Crystal & Symmetry & Case & Theory & Remark & Result \\
\hline
amorphous Ta$_2$O$_5$ with 4.7 OH/nm² & - & reaction Ru(tmm)(CO)3 → Ru(tmm)(CO)2* + CO (Ru(tmm)(CO)3 = tricarbonyl(trimethylenemethane)ruthenium) at a full inhibitor layer of bis(dimethylamino)dimethylsilane (bound by SiMe2(NMe2)2 + H* → SiC4H12N* + C2H7N; 3.1 per nm²), less one molecule per cell,, 1.27 nm² cell, gas at 10 Pa & transition-state theory on r²SCAN+rVV10 & not checked against measurements; one patch of a glass that a learned potential made; other bonds change too; the slab has a lower form; with estimated vibrations & log₁₀ of the net reaction rate per surface site (s⁻¹) at 150 °C, side reactions ignored -17.2; log₁₀ of the net reaction rate per surface site (s⁻¹) at 250 °C, side reactions ignored -14.1; log₁₀ of the net reaction rate per surface site (s⁻¹) at 350 °C, side reactions ignored -11.9 \\
aqueous [Ga(C3H4N2)2(H2O)4]³⁺ & - & octahedral, singlet, ligand bound by 2 ring N, protonated at ring N ×2; ligand, in any protonation state: pyrazole & ωB97M-V/SMD//B3LYP-D4 with 12 explicit outer waters & - & Σq_IAO(outer H2O) 0.75 e \\
elementary step SiH$_2$I* + * → SiH$_2$* + I* on CoSi$_2$(111) with Si termination & - & - & harmonic transition-state theory on optB88-vdW//rev-vdW-DF2 & the same calculation in rev-vdW-DF2 missed its lab check on barriers & lg(k$_{fwd}$/s⁻¹) at 200 °C 11.5; lg(k$_{fwd}$/s⁻¹) at 300 °C 11.6; lg(k$_{fwd}$/s⁻¹) at 400 °C 11.7; log10 of the reverse rate coefficient in s⁻¹ per surface site at 300 °C, for unit coverages of the reacting species 8.7 \\
F-covered W(110) at a coverage of 1.2 F atoms/nm², starting from the clean surface & - & reaction HF(g) → F(surface) + 1/2 H2(g), 0.85 nm² cell & r²SCAN+rVV10 & this method missed its lab check & average reaction energy from zero to this coverage -1.30 eV \\
monoclinic (P21/c) ZrO$_2$ with Ga on 3.12% of cation sites and F on 1.56% of anion sites & - & stress-free, one quasi-random Zr31GaO63F cell & PBEsol & - & one third of the trace of the static dielectric tensor at fixed strain 20.3; smallest principal value of ε$_r$^S (static) 16.8; middle eigenvalue of the static dielectric tensor at fixed strain 21.3; largest principal static dielectric constant at fixed strain 22.8 \\
InGaZnO$_4$ quenched into the amorphous state at 3 K ps⁻¹ & - & Zn atom (bonded to 4 O; 3.98 Å from the defect) at interstitial H (charge -1; as a hydroxyl; nearest metals Ga at 2.4 Å, Ga at 2.5 Å, Zn at 2.5 Å, Ga at 2.8 Å and In at 2.8 Å) & LAK on r²SCAN geometries & such values missed their lab check; a learned potential made the glass; the structure isn't a minimum in HSE06; metals trap two of the electrons, and in HSE06 such forms are almost never as stable as charge +1; includes a lasting rearrangement of the glass & ⁶⁷Zn NMR quadrupolar coupling parameter C_Q -27.1 MHz \\
the aqueous equilibrium [Ni(C2O4)(H2O)4] + C2O4²⁻ ⇌ [Ni(C2O4)2(H2O)2]²⁻ + 2 H2O & - & ligand, in any protonation state: oxalate & LC-ωPBE-D3(BJ)/SMD//B3LYP-D4 with no outer waters & the same calculation in ωB97M-V/SMD missed its lab check; the method's mean absolute error on like measurements is 8.8 log units & log10 of the stability constant at 25 °C 10.8 \\
dimer-reconstructed Si(100)-(2×1) surface with each dimer atom capped by one H & - & etch step (*Ge)(*Si)(*SiH)SiH + H(g) → (*Ge)(*SiH)SiH2 + *Si• (H• breaking the Si-Si back bond; Ge in place of one of the site's Si neighbours), 1.18 nm² cell & HSE06-D3(BJ)//r²SCAN+rVV10 with a ωB97M-V cluster correction & not checked against measurements & ΔE$_{rxn}$ (separated reactants → product) -0.99 eV \\
boron–lead neutral-atom pair in isolation & - & lowest electronic state found, positive if the Pb end is positive & scalar-relativistic r²SCAN & - & dipole at 1.8 Å internuclear separation 1.11 D; dipole at 2 Å internuclear separation 1.43 D \\
H-terminated GaP(001)-(2×2) & - & reaction Mg(C5H5)2(g) + H* → MgC5H5* + C5H6(g) (exchange with a surface group; the molecule's C atom bonds to the surface group's H atom, and the rest of the molecule stays on the surface) at a surface P atom, one H on each dimer, 1.18 nm² cell & rev-vdW-DF2//r²SCAN+rVV10 & not checked against measurements & reactant adsorption energy (negative if bound) -0.64 eV; overall reaction energy, from separated reactants to separated products 0.05 eV; energy of reaction from isolated reactants to adsorbed products, before any product desorbs -0.30 eV; energy cost of desorbing the gaseous product from the surface 0.36 eV \\
the aqueous oxidation of the Ga-As bond of Ga(OH)2(H2O)-AsH2 (a cluster model of GaAs) by H2O2 & - & 4 further explicit waters, etchant at 1 mol/L, multistep oxidation & ωB97M-V/C-PCM//B3LYP-D4 & this method missed its lab check; probably too high, as this functional overestimates saddles with a long O-O bond; the metal has fewer neighbors than in many solids, so may react far more easily than its film; the metal may hold too few waters; ωB97M-V's barriers on metals are below measured ones & Gibbs energy of activation at 25 °C taken as the largest increase from the reactants or any preceding minimum 121.6 kJ mol⁻¹; log10 of the Eyring rate constant per bond (s⁻¹) at 25 °C and 1 M etchant -8.5 \\
Fe & Im-3m & cleavage on the (100) plane, cut between atomic planes 1.39 Å apart & PBEsol & - & max. atomic magnetic moment (rigid opening displacement δ = 0.15 Å) 2.26 μ_B; max. atomic magnetic moment (rigid opening displacement δ = 0.3 Å) 2.37 μ_B; max. atomic magnetic moment (rigid opening displacement δ = 0.45 Å) 2.46 μ_B; max. atomic magnetic moment (rigid opening displacement δ = 0.6 Å) 2.52 μ_B; max. atomic magnetic moment (rigid opening displacement δ = 0.8 Å) 2.57 μ_B; max. atomic magnetic moment (rigid opening displacement δ = 1.05 Å) 2.64 μ_B \\
ScAl$_3$ & Pm-3m, no. 221 & free-standing (110) nanofilm (thickness 1.3 nm), 9 atomic layers, both faces Al-terminated, 300 K, current along [001] & r2SCAN & not checked against measurements & G$_{ball}$/W 10.4 G₀/nm; ballistic Landauer conductance per cross-sectional area G/A 0.621 ×10¹⁵ S/m²; ballistic conductance per unit area relative to bulk 1.07; (σ/τ)/(σ/τ)_bulk at equal constant τ 0.799 \\
Si$_{27}$C$_{18}$O$_{45}$H$_{54}$ model of organosilicate glass (SiCOH) with a methyl-to-silicon ratio of 2:3 & - & one CO molecule, at one cell's bottleneck, centred 2.22 Å from the nearest atom of the undisturbed glass, closest contact C to H 2.38 Å, at the transition state & r²SCAN+rVV10 & the glass is a bond-switching model; a lower path may be missing; the top is approximate, as no saddle converged & highest harmonic frequency of the guest (host atoms fixed) 2180 cm^-1; 2nd largest harmonic wavenumber of the guest species with the host immobilized 170 cm^-1; 3rd highest harmonic frequency from the guest-only partial Hessian 120 cm^-1; 4th highest harmonic frequency from the guest-only partial Hessian 80 cm^-1; 5th highest harmonic frequency from the guest-only partial Hessian 50 cm^-1 \\
elementary step SiCl$_2$I$_2$* + * → SiCl$_2$I* + I* on NiSi$_2$(111) with Si termination & - & - & harmonic transition-state theory on RPBE//rev-vdW-DF2 & - & log10 of the reverse rate coefficient in s⁻¹ per surface site at 300 °C, for unit coverages of the reacting species -2.0; log10 γ at 300 °C, γ = reaction probability per gas-surface collision -13.0 \\
wurtzite GaN & P63mc & Hg on Ga's site, net spin 1 μB at charge 0 and 0 μB at charge -1 & r2SCAN & such values missed their lab check & effective phonon energy at charge 0, 0/-1 configuration coordinate 26 meV; relaxation energy in charge state -1, from the equilibrium geometry of charge state 0 0.29 eV; electron–phonon coupling strength (Huang–Rhys factor) in charge state -1, from the geometry of charge state 0 6.3; effective phonon energy at charge -1, 0/-1 configuration coordinate 31 meV; 0 K emission peak width (FWHM) for capture of a CBM electron by the 0 charge state 0.32 eV \\
amorphous Al$_2$O$_3$ with 7.2 OH/nm² & - & reaction C6H4N3* + H* → benzotriazole at a full inhibitor layer of benzotriazole (bound by benzotriazole + OH* → C6H4N3* + H2O; 3.6 per nm²), 1.11 nm² cell & optB88-vdW//r²SCAN+rVV10 & r2SCAN+rVV10 missed its lab check on layers' densities and losses; one patch of a glass that a learned potential made; other bonds change too; the slab has a lower form & ΔE‡ 0.10 eV; highest energy barrier from a minimum lying on the path itself 0.12 eV; E$_{rxn}$, adsorbed final state -0.18 eV; ΔE$_{rxn}$ to the separated products 1.57 eV; reaction energy for desorption of the gaseous product 1.75 eV \\
ordered Ga$_{0.125}$Al$_{0.875}$N & Cm, no. 8 & B-for-Al substitution, an ordered alloy, on the 4b site with 4 N neighbours at a mean 1.89 Å, with the pure elements as reservoirs & rev-vdW-DF2 with HSE06 band edges & not checked against measurements & energy of defect formation with the Fermi level at the gap centre 2.06 eV; lowest-formation-energy charge state at midgap 0.00 e \\
pristine NiSi(010) in the Pnma setting with b as the smallest lattice parameter & - & surface Ni atom (bonded to 4 Si, and to 2 C of the adsorbate; 0.2 Å above the adsorbate-free surface's top heavy atom) beside intact adsorbed MgCp2, coverage 0.89 per nm² & RPBE ΔSCF on r²SCAN+rVV10 geometries & its lab check passed, but had no case like this; the thin slab distorts; the surface is metastable, as it has a lower form; partly dissociated, with a bond stretched by over 18%; its calibration, in a metal, may not carry over; at best metastable, as a reacted form is lower & BE(Ni 2p3/2) relative to the Fermi edge with single-line experimental calibration 853.01 eV \\
Ba⁺ + F⁻ ion-pair channel in gas-phase electron–BaF collisions & - & - & CCSD(T)//ωB97X-D3(BJ) & not checked against measurements & 0 K thermochemical threshold energy 7.72 eV \\
gas-phase dissociative electron attachment e⁻ + Zn(CH2Ph)Cl → Zn(CH2Ph) + Cl⁻ & - & - & PBE0-D3(BJ)//ωB97X-D3(BJ) & not checked against measurements & 0 K thermochemical threshold energy 0.95 eV \\
BuSH adsorbed on amorphous SiO2 with 4.1 OH per nm² & - & coverage 0.69 per nm², intact & rev-vdW-DF2//r²SCAN+rVV10 & the same calculation in r2SCAN+rVV10 missed its lab check; one small patch, and a learned potential made the glass; the surface is metastable, as it has a lower form & adsorption energy (negative if bound) -0.90 eV \\
zinc-blende SiGe & F-43m & interstitial Ge, an ordered alloy, charge +1, spin 1/2, about Cs symmetry & HSE06 & this charge is never the stable one & total germanium spin population 0.36 electrons; total silicon spin population 0.64 electrons \\
Cu(100) with 0.25 ML of adsorbed I & - & - & r²SCAN+rVV10 & the added element's arrangement is assumed & WF 4.48 eV \\